Calculated properties

DFT-r2SCAN run on rock-salt chromium mononitride in Fm-3m, (111) surface plane, terminated by half a plane of N over Cr finished: filled surface states above valence top = 0.12 eV, tensile surface stress averaged over directions = 0.6 N/m